Calculated properties

[LDA+U] colquiriite-type LiCaVF6: largest local magnetic moment (spin contribution) = 1.808 μB
[PBE+D3(BJ)] PbMnI4 (space group R-3m, rhombohedral), -0.5% biaxial strain in the (0001) plane: largest local magnetic moment (spin contribution) = 4.466 μB, ΔE vs. the undeformed cell = 0.236 meV atom⁻¹, avg. in-plane stress (+ = tension) = -0.212 GPa
[HSE06] Bi2Mn2O3Se2 (space group I4/mmm, tetragonal), +3% uniaxial strain along [100] (remark: not the ground state): largest local magnetic moment (spin contribution) = 4.049 μB
[LDA] HFeO2 (space group P-1, triclinic), at 6 GPa: largest local magnetic moment (spin contribution) = 3.702 μB [measured: HFeO2 (α (goethite), Pnma) at ambient pressure: ordered moment 4 μB (for Fe)]
[PBE+U] KMnSiO4 (space group P1): largest local magnetic moment (spin contribution) = 3.810 μB
[r2SCAN] Li12Mn4SO11 (space group Amm2) (remark: not the ground state): largest local magnetic moment (spin contribution) = 3.062 μB
[PW91] H2MnO2, two-dimensional crystal: largest local magnetic moment (spin contribution) = 4.609 μB
[PBE] ordered MnS0.5Te0.5 (space group Pm, monoclinic), +0.75% uniaxial strain along [100]: largest local magnetic moment (spin contribution) = 3.764 μB, ΔE vs. the undeformed cell = 0.193 meV atom⁻¹, uniaxial normal stress (compression negative) = 0.321 GPa
[PBE] Sc5Ni15B (space group P4/mmm, tetragonal): largest local magnetic moment (spin contribution) = 0.280 μB
[PBE] MnS (space group P6_3/mmc, hexagonal), -2.4% uniaxial strain along [11-20]: largest local magnetic moment (spin contribution) = 3.760 μB [measured: unstrained MnS (α, Fm-3m): ordered moment 5 μB (for Mn, low temperature, neutron diffraction)]
[HSE06+D3(BJ)] LaHo3N4 (space group Pm-3m): largest local magnetic moment (spin contribution) = 3.982 μB
[LDA] MnO (space group I-4m2), +0.75% biaxial strain in the (001) plane: largest local magnetic moment (spin contribution) = 3.321 μB, ΔE vs. the undeformed cell = 0.523 meV atom⁻¹, avg. in-plane stress (+ = tension) = 1.020 GPa [measured: unstrained MnO (phase not stated): ordered moment 4.58 μB (for Mn, type-II antiferromagnetic phase)]
[PBE+U] Eu3WC7 (space group Cmcm): largest local magnetic moment (spin contribution) = 6.740 μB
[PBEsol] Ca2Cr2O5 (space group Pbam, orthorhombic), +2% biaxial strain in the (001) plane, other dimensions held (remark: not the ground state): largest local magnetic moment (spin contribution) = 2.205 μB, ΔE vs. the undeformed cell = 7.455 meV atom⁻¹, avg. in-plane stress (+ = tension) = 4.988 GPa
[r2SCAN] CoCl2, two-dimensional crystal, +1.2% biaxial strain in its plane: largest local magnetic moment (spin contribution) = 2.614 μB, ΔE vs. the undeformed cell = 1.924 meV atom⁻¹, average in-plane stress (tensile positive) = 0.692 N/m
[r2SCAN] LiMnNiF6 (space group C2/c, monoclinic): largest local magnetic moment (spin contribution) = 3.820 μB